Simulation summary

MACE-MPA-0 (machine-learned potential) gives SnPb3Se2Te2 (space group Cmmm, #65) (remark: without LO-TO splitting) a maximum zone-center phonon frequency (no LO-TO splitting) of 117 cm⁻¹.